DFT results

According to DFT-r2SCAN, interstitial H in amorphous In-Sn-Zn oxide (In:Sn:Zn = 3:1:2) (mean over O sites bonded to 1 In + 3 Zn) (remark: a learned potential made the glass; not checked against measurements) has an energy relative to the average O site (charge +1) of -0.16 eV.